1. rhombohedral BaTiO₂ (R3m): SevenNet-0 (machine-learned potential) VRH shear modulus G 15.65 GPa, isotropic Young's modulus in the Voigt–Reuss–Hill (VRH) scheme 43.61 GPa, single-crystal elastic constant C11 77.06 GPa, single-crystal elastic constant C12 55.55 GPa, single-crystal elastic constant C13 55.04 GPa, single-crystal elastic constant C33 153.1 GPa
2. InGa2AlSb4 (R3m): DFT-HSE06 calculated minimum direct energy gap 0.584 eV
3. Sr2HfMnO6 (Fm-3m): PBE+U cell length a 7.965 Å
4. rhombohedral InGaSe₂ (R3m): PBE+D3(BJ) average volume per atom 27 Å³ per atom
5. orthorhombic NbVN₂ (Pmm2): WC ΔHf -1.3 eV per atom
6. monoclinic Ga₇AlP₃As₅ (Cm): DFT (LDA) (remark: doubtful: it includes the strain energy of another functional's geometry) ΔHf -0.4 eV per atom
7. trigonal AlInGa₂O₆ (P3̄m1), ε_biax = -1.5% in the (101̄0) plane: DFT-PBEsol electron band mass 0.23 m_0
8. orthorhombic TiMo (Cmmm), +0.5% uniaxial deformation along [010]: SCAN calculated VBM–CBM gap 0.0 eV
9. Ag4Rh2HgSi (R3m): optB88-vdW average volume per atom 17 Å³ per atom
10. cubic Co₂RuSi (Fm3̄m), in the Co₂MnSi lattice: DFT (LDA) minimum optical phonon frequency ω_min at the Γ point (imaginary modes negative) 109.6 cm^-1
11. InAlP2 (R3m), -2.4% uniaxial strain along [11-20]: r²SCAN+rVV10 directionally averaged hole effective mass (harmonic mean) 0.298 m_0, elastic strain energy 4.706 meV/atom, uniaxial stress (tension positive) -2.768 GPa
12. trigonal NiZnSn₂ (P3̄m1): DFT-PBEsol single-crystal elastic constant C13 52.24 GPa, single-crystal elastic constant C33 161.4 GPa, single-crystal elastic constant C44 47.01 GPa, Poisson's ratio (Hill) 0.302, longitudinal wave speed cL in a polycrystal 4.185 km/s, transverse wave speed cT in a polycrystalline solid 2.228 km/s